CH<sub>2</sub>NCH* → CH<sub>2</sub>N* + CH* on Si-terminated TaSi<sub>2</sub>(10-12) by r2SCAN+rVV10//rev-vdW-DF2 (remark: not checked against measurements; the surface itself rearranges) → surface reaction energy ΔE, each adsorbate in its own cell -0.76 eV
gas-phase dissociative ionization e⁻ + Zn(NHMe)2 → Zn(NHMe) + NHMe⁺ (rearranged) + 2 e⁻ by PBE0-D3(BJ)//ωB97X-D3(BJ) (remark: not checked against measurements) → thermochemical threshold at 0 K 9.19 eV
the gas-phase dissociation CoCp(CO)2 → CoCp(CO) + CO by ωB97M-V//ωB97X-D3(BJ) (remark: not checked against measurements; unsure, as CCSD(T) disagrees; the double hybrid and the other functionals disagree) → energy required to break the bond at T = 0 K 1.11 eV
amorphous phase of InGaZnO<sub>4</sub> (270 K/ps quench), Zn atom (bonded to 5 O; 3.87 Å from the defect) at interstitial H (charge -1; as a hydroxyl; nearest metals Zn at 2.2 Å, Zn at 2.3 Å, In at 2.5 Å, In at 2.6 Å and In at 2.7 Å) by HSE06 on r2SCAN geometries (remark: such values missed their lab check; a learned potential made the glass; metals trap two of the electrons, and in HSE06 such forms are almost never as stable as charge +1; includes a lasting rearrangement of the glass) → C_Q(⁶⁷Zn) 20.4 MHz
clean TiN(100), reaction SiH2I2 → SiH2I* + I*, 1.16 nm² cell, gas at 10 Pa by transition-state theory on r2SCAN+rVV10 (remark: this method missed its lab check on sticking probabilities; no saddle was found) → log10 of the site-normalised forward rate (s⁻¹) at 250 °C, reverse step neglected 4.1
N substituting for one Si atom in the top layer of the Ni/Si-terminated NiSi(010) surface, axes b < a < c, N relaxes off the site by rev-vdW-DF2 (remark: this method missed its lab check on pure metals; a host atom moved far off its site; metastable, as a structure with a displaced host atom lies lower) → ΔE<sub>sub</sub> (N from NH<sub>3</sub>(g) − 3/2 H<sub>2</sub>(g), Si to Si(s)) 2.06 eV, energy of segregation from the corresponding site 5.0 Å deep to this site (negative if favorable) -1.66 eV
RuH<sub>2</sub>(PF<sub>3</sub>)<sub>3</sub>* dissociation to RuH(PF<sub>3</sub>)<sub>3</sub>* + H* over the Ru/Si-terminated CsCl-type RuSi(110) slab by rev-vdW-DF2 (remark: this method puts whole depositions too far uphill) → surface reaction energy ΔE, each adsorbate in its own cell -0.28 eV
gas-phase dissociation BH2(OtBu)⁺ → BH(OtBu) + H⁺ by ωB97M-V//ωB97X-D3(BJ) (remark: not checked against measurements) → fragmentation energy at 0 K 8.15 eV
hexagonal CdS (P6<sub>3</sub>mc, hexagonal), deformation-type intrinsic stacking fault (I2) on (0001), under 3% compressive strain along the plane's normal, counting the work against that constant stress, repeated every 53 Å by TASK on r2SCAN geometries (remark: not checked against measurements) → calculated band gap of the unfaulted crystal 2.850 eV
H-passivated AlN(0001), reaction GaCl3(g) + H* → GaCl2* + HCl(g) (exchange with a surface group; the molecule's Cl atom bonds to the surface group's H atom, and the rest of the molecule stays on the surface) at a surface Al atom, H on three top atoms in four, 1.00 nm² cell by rev-vdW-DF2//r2SCAN+rVV10 (remark: not checked against measurements; other bonds change too) → E<sub>a</sub>,rev (from adsorbed products) 1.34 eV
aqueous cleavage of the Sn-O bond of Sn(OH)3-OIn(OH)2(H2O) (a cluster model of an oxide of In, Ga, Zn or Sn, such as IGZO or ITO) by water, 3 further explicit waters, in pure water, hydrolysis by LC-ωPBE-D3(BJ)/SMD//B3LYP-D4 (remark: this method missed its lab check; the change with temperature is unreliable; the metal has fewer neighbors than in many solids, so may react far more easily than its film; the metal may hold too few waters; ωB97M-V's barriers on metals are below measured ones; forms with a further bridge, which can be much lower, were left out) → base-10 logarithm of the per-bond Eyring rate (s⁻¹) in neat water at 80 °C 5.3, base-10 logarithm of the per-bond Eyring rate (s⁻¹) in neat water at 160 °C 6.6
Si<sub>0.5</sub>Ge<sub>0.5</sub>(100)-(2×1) slab whose dimer atoms each carry one H, reaction Si-H* + AlMe3 → Si-AlMe2* + CH4 (ligand exchange on a hydrogen-ended surface), 1.22 nm² cell by transition-state theory on ωB97M-V//r2SCAN+rVV10 with a CCSD(T) cluster correction (remark: not checked against measurements; one random arrangement of the alloy) → lg(r/s⁻¹) per free surface site, gas → TS, 1 Torr, 100 °C -9.5, lg(r/s⁻¹) per free surface site, gas → TS, 1 Torr, 200 °C -7.4, lg(r/s⁻¹) per free surface site, gas → TS, 1 Torr, 300 °C -6.0, lg(r/s⁻¹) per free surface site, gas → TS, 1 Torr, 400 °C -5.0, log10[k(100 °C)/s⁻¹], starting from the adsorbed state -4.0, log10[k(200 °C)/s⁻¹], starting from the adsorbed state -0.5
1T-RhTe<sub>2</sub>, r2SCAN structure by HSE06 hybrid DFT (remark: without dispersion, so weakly bound layers or chains may lie too far apart) → average Fermi velocity 8.46 ×10⁵ m/s
gaseous GaHEt, name: ethylhydridogallium by binary-encounter-Bethe (BEB) theory on Hartree-Fock orbitals with an ωB97M-V threshold (remark: not checked against measurements) → electron-impact TICS at 50 eV 9.11 Å², electron-impact TICS at 70 eV 9.47 Å², electron-impact TICS at 100 eV 9.10 Å², electron-impact TICS at 200 eV 7.19 Å², electron-impact TICS at 500 eV 4.34 Å², electron-impact TICS at 1000 eV 2.70 Å²
asymmetrical tilt grain boundary Σ3 (11 11 -7)/(-1 -1 17), rotation axis [1-10], in fcc Al by r2SCAN + Landauer transport (remark: this method missed its lab check; may include another fault beside the boundary; a lower structure may exist) → specific resistance 0.238 fΩ m², R̄ (incident from (11 11 -7) grain) 23.3 %, R̄ (incident from (-1 -1 17) grain) 27.4 %, ballistic Landauer conductance per unit area 1.064 ×10¹⁵ S/m²
CH<sub>2</sub>C(O)CHC(CH)O* dissociation to CH<sub>2</sub>C(O)CHC(C)O* + H* at the (0001) surface of ruthenium by harmonic transition-state theory on r2SCAN+rVV10//rev-vdW-DF2 (remark: the same calculation in rev-vdW-DF2 missed its lab check on barriers) → base-10 logarithm of the forward reaction rate constant in s⁻¹ at 200 °C 9.9, base-10 logarithm of the forward reaction rate constant in s⁻¹ at 300 °C 10.5, base-10 logarithm of the forward reaction rate constant in s⁻¹ at 400 °C 10.9, log10 of the reverse rate coefficient in s⁻¹ per surface site at 300 °C, for unit coverages of the reacting species 7.2
amorphous Al<sub>2</sub>O<sub>3</sub> surface with an OH density of 7.2 nm⁻², full inhibitor layer of hexafluoroacetylacetone (enol) (bound by Hhfac + OH* → C5HO2F6* + H2O), 1.11 nm² cell, 2.7 molecules per nm² by ωB97M-V//r2SCAN+rVV10 (remark: r2SCAN+rVV10 missed its lab check on layers' densities and losses; one patch of a glass that a learned potential made; the slab has a lower form) → mean energy of reaction per molecule -0.65 eV, ΔE for re-adding the most weakly bound molecule to the layer 0.03 eV
NiCp adsorbed on Al/Ni-terminated NiAl(110) precovered with 12.8 Al per nm², 0.94 nm² cell by rev-vdW-DF2 (remark: this method missed its lab check on clean surfaces) → formation energy referenced to solid Ni and gas-phase CH<sub>4</sub> and H<sub>2</sub> 4.22 eV, change in adsorbate binding energy from the clean surface (positive = weakened, negative = strengthened) -0.74 eV
Ir(CH<sub>2</sub>CHCH<sub>2</sub>)(CO)<sub>3</sub>* on Ir(211) by RPBE//rev-vdW-DF2 (remark: the same calculation in rev-vdW-DF2 missed its lab check on binding energies; some starts fell apart, so it may be short-lived) → G<sub>ads</sub> (harmonic), 10 Pa, 200 °C -0.18 eV, G<sub>ads</sub> (harmonic), 10 Pa, 300 °C 0.14 eV, G<sub>ads</sub> (harmonic), 10 Pa, 400 °C 0.47 eV
H interstitial in amorphous In-Ga-Zn-O (In:Ga:Zn = 5:1:3), 168-atom sample no. 5, Fermi level at the conduction band minimum, against ½H2 by HSE06 (relaxed in HSE06) (remark: a learned potential made the glass; not checked against measurements) → E<sub>f</sub> at the most stable site (q = +1) -1.60 eV, defect formation energy at the lowest-energy site (q = -1, only the hydride counted for q = -1) 1.03 eV, E<sub>form</sub> at the most stable site (OH beside 2 trapped e⁻, q = -1) 0.34 eV
anti-aligned PtSe<sub>2</sub>-on-HfSe<sub>2</sub> bilayer under in-plane interlayer translation from the AbC AcB to the AbC BaC registry, sites lettered from the bottom, anions in capitals, strained to a common lattice by optB86b-vdW (remark: not checked against measurements) → lattice parameter 3.719 angstrom, change in electrostatic potential difference across the slab (vacuum above minus vacuum below) -153.7 mV, switchable 2D polarization (half the absolute change in out-of-plane dipole moment per unit area) 0.680 pC/m
rock salt AlN with Y on 25% of the cation sites, stress-free, one quasi-random Al36Y12N48 cell by HSE06 on r2SCAN+rVV10 geometries (remark: the same calculation in r2SCAN+rVV10 missed its lab check) → energy difference from the wurtzite phase, E − E<sub>wurtzite</sub> 379.9 meV per formula unit
free-standing fluorite (Fm-3m) CeO<sub>2</sub>(110) slab with 8 cation layers, with 2 × (O added as a peroxide) on each face per 42 Å² cell by one-shot HSE06 on r2SCAN+rVV10 orbitals and geometries (remark: not checked against measurements) → surface formation energy (mean of both faces, relative to the crystal and free O2 at 0 K) 1.49 J m-2, energy relative to the bulk cubic (fluorite, Fm-3m) phase and free O2 at 0 K 482.8 meV per cation, oxygen adsorption energy E<sub>ads</sub> per adatom in the peroxo configuration, with respect to the clean film and O<sub>2</sub> (exothermic if negative) 0.420 eV, ionisation energy change ΔIE from the bare film (bulk band-edge reference, two-face average) 1.30 eV
a free-standing (010) film of 6 cation layers cut from antipolar orthorhombic (Pbca) ZrO2, indexed on a 10.1 × 5.3 × 5.1 Å cell, with 5 H2O taken up on each face per 51 Å² cell by one-shot HSE06 on r2SCAN+rVV10 orbitals and geometries (remark: the same calculation in r2SCAN+rVV10 missed its lab check) → surface formation energy (mean of both faces, relative to the crystal and free H2O at 0 K) -0.12 J m-2, ΔE<sub>ads</sub> per H<sub>2</sub>O vs. the bare slab (exothermic if negative) -1.063 eV
methyl-terminated amorphous SiO<sub>2</sub> with residual OH (2.8 Si-CH<sub>3</sub> and 1.4 OH per nm²), a model of SiOCH, bis(ethylcyclopentadienyl)ruthenium adsorbed, 1.45 nm² cell by transition-state theory on r2SCAN+rVV10 (remark: not checked against measurements; one patch of a glass that a learned potential made; the slab may have a lower form) → Arrhenius activation energy for molecular desorption (250 °C) 0.73 eV, log10 of the attempt frequency for molecular desorption in s⁻¹ at 250 °C 17.3, log10 of the molecular desorption rate constant in s⁻¹ at 150 °C 8.6, log10 of the molecular desorption rate constant in s⁻¹ at 250 °C 10.3, log10 of the molecular desorption rate constant in s⁻¹ at 350 °C 11.4, log10 of the molecular desorption rate constant in s⁻¹ at 450 °C 12.2
substitutional silver on an titanium site in a-Ti<sub>35</sub>Al<sub>15</sub>N<sub>50</sub>, mean over sites by RPBE on r2SCAN geometries (remark: not checked against measurements; a learned potential made the glass) → E<sub>f</sub> of the substitutional defect relative to bulk Ag and bulk Ti 3.37 eV
gaseous Zn(NHMe)⁺, singlet, cation of: (methylamido)zinc by B2GP-PLYP-D3(BJ)//ωB97X-D3(BJ) (remark: a ground state's spin is unsure; the ion is at best metastable) → singlet–triplet electronic energy gap (E<sub>T</sub> − E<sub>S</sub>) 0.15 eV
solid Sn(C7H15N2O)2 (C7H15N2O has SMILES CN(C)C([O-])=NC(C)(C)C), molecular crystal, space group P-1, 2 formula units per primitive cell by r2SCAN+rVV10//rev-vdW-DF2 (remark: the same calculation in rev-vdW-DF2 missed its lab check on differences between like compounds) → static sublimation energy without vibrational contributions 132.2 kJ/mol, solid-to-gas enthalpy change at 298 K 127.1 kJ/mol
MoOF<sub>4</sub>* on Mo(111) by rev-vdW-DF2 (remark: some starts fell apart, so it may be short-lived) → vibrational zero-point energy change accompanying adsorption -0.01 eV, net Bader charge of the adsorbate -2.07 e, work function shift on adsorption at 1 adsorbate per 1.2 nm² 0.97 eV, highest-frequency harmonic mode of the adsorbate 590 cm⁻¹
amorphous In-Ga-Zn oxide (In:Ga:Zn = 4:1:1), Zn atom (bonded to 4 O and 1 H; to 4 O without the defect; 2.11 Å from the defect) at interstitial H (charge -1; as H on metal; nearest metals In at 1.8 Å, Zn at 2.1 Å, In at 2.6 Å, Zn at 2.8 Å and In at 3.0 Å) by LAK on r2SCAN geometries (remark: such values missed their lab check; a learned potential made the glass; usually not the lowest form at this charge) → C_Q(⁶⁷Zn) -31.0 MHz
GaN, N vacancy next to a Ga vacancy, net spin 1 μB at charge +1 and 0 μB at charge 0 by r2SCAN meta-GGA (remark: from an extrapolated curve; such barriers missed their lab check, and real ones can be far lower) → classical barrier for hole capture at charge state 0 (configuration-coordinate diagram) 0.21 eV
reaction intermediate of AlF<sub>3</sub> + Al(CH<sub>3</sub>)<sub>3</sub> → Al(CH<sub>3</sub>)F<sub>2</sub> + Al(CH<sub>3</sub>)<sub>2</sub>F (ligand exchange, gas phase), singlet, with both the old and the new bonds by r2SCAN-D4//ωB97X-D3(BJ) (remark: not checked against measurements) → enthalpy change from the free reactants at 298 K -172.5 kJ/mol